DFT results

* monoclinic AcLaTl<sub>2</sub>Te<sub>3</sub>Se (space group No. 12), +1% biaxial strain in the (001) plane: PET-OMat-S (machine-learned potential) E(ε) − E(0) 1.124 meV atom⁻¹, mean in-plane stress (negative in compression) 0.453 GPa
* monoclinic BaAg<sub>2</sub>GeSSe<sub>3</sub> (space group No. 8), -2.25% uniaxial strain along [100]: r2SCAN meta-GGA E(ε) − E(0) 1.299 meV atom⁻¹, uniaxial stress σ (positive in tension) -0.684 GPa
* monoclinic Ba<sub>2</sub>SrTi<sub>3</sub>O<sub>9</sub> (space group No. 8), +4.5% shear strain between [001] and [100]: DFT (PBEsol) E(ε) − E(0) 7.300 meV atom⁻¹, shearing stress 4.566 GPa
* trigonal TlSnSbBr<sub>6</sub> (space group No. 149), -3.6% biaxial strain in the (0001) plane, other dimensions held: DFT (PBEsol) E(ε) − E(0) 14.30 meV atom⁻¹, mean in-plane stress (negative in compression) -1.828 GPa
* orthorhombic Ag<sub>3</sub>PSe<sub>4</sub> (space group No. 31), +1.6% biaxial strain in the (100) plane, other dimensions held: DFT (PBEsol) E(ε) − E(0) 3.905 meV atom⁻¹, mean in-plane stress (negative in compression) 1.669 GPa
* monoclinic C<sub>4</sub>H<sub>10</sub> (space group No. 14), -3.6% biaxial strain in the (001) plane, other dimensions held: rVV10 E(ε) − E(0) 3.247 meV atom⁻¹, mean in-plane stress (negative in compression) -1.562 GPa
* YSi2 (space group P6/mmm), +1.12% shear strain between [1-100] and [11-20]: SOGGA (remark: doubtful: the k-mesh, or the interpolation on it, may be too coarse) E(ε) − E(0) -0.251 meV atom⁻¹, shearing stress -0.273 GPa
* trigonal InGa<sub>3</sub>Tl<sub>4</sub>Se<sub>8</sub> (space group No. 156), +1% biaxial strain in the (0001) plane: optPBE-vdW E(ε) − E(0) 1.077 meV atom⁻¹, mean in-plane stress (negative in compression) 0.605 GPa
* monoclinic Hf<sub>2</sub>ZrVMn<sub>2</sub>Si<sub>4</sub> (space group No. 8), +2.4% uniaxial strain along [010]: r2SCAN meta-GGA E(ε) − E(0) 4.861 meV atom⁻¹, uniaxial stress σ (positive in tension) 4.198 GPa
* trigonal MgHg<sub>7</sub>S<sub>4</sub>Se<sub>4</sub> (space group No. 156), -1.2% biaxial strain in the (11-20) plane: N12 E(ε) − E(0) 1.816 meV atom⁻¹, mean in-plane stress (negative in compression) -0.836 GPa
* tetragonal Cd<sub>5</sub>OTe<sub>4</sub> (space group No. 119), -1.2% uniaxial strain along [001]: SevenNet-0+D3(BJ) (machine-learned potential) (remark: doubtful: it relaxed to a cell whose proportions differ from the given one's by over 8%) E(ε) − E(0) 0.221 meV atom⁻¹, uniaxial stress σ (positive in tension) -0.196 GPa
* Si (space group Ia-3), +3.6% uniaxial strain along [001]: PET-MAD-S 1.6 (machine-learned potential) E(ε) − E(0) 11.19 meV atom⁻¹, uniaxial stress σ (positive in tension) 5.446 GPa